Computed values

crystal & functional & remark & ΔE of reaction with adsorbates at infinite separation [eV] \\
\hline
dissociation of adsorbed OSiO into adsorbed SiO and an adsorbed O atom on Si-terminated MnP-type RhSi(011) (axes b < a < c) & r2SCAN+rVV10//rev-vdW-DF2 & not checked against measurements & 1.44 \\